Simulation summary

compound; system; functional; remark; net spin within the atom's Voronoi cell [electrons]
ferroelectric orthorhombic HfO2; Si_Hf–La_Hf complex, charge 0, spin 1/2, about C1 symmetry, nucleus: La with 8 O at 2.32 to 2.90 Å, part of the defect, 4.54 Å from the atom with the most spin; PBEsol on HSE06 geometries; "a lower, rearranged state exists; the electron may be partly the host's own"; 0.009